Computed values

With DFT (r2SCAN), we obtain for 1:2 ordered perovskite barium zinc tantalum oxide a mass per unit volume of 7.92 g/cm^3, a formation energy with respect to competing phases of -45 meV per atom and an atomization energy per atom of 6.38 eV per atom. Experimentally, it has a density of 7.944 g/cm³ (hexagonal perovskite, ceramic, X-ray density).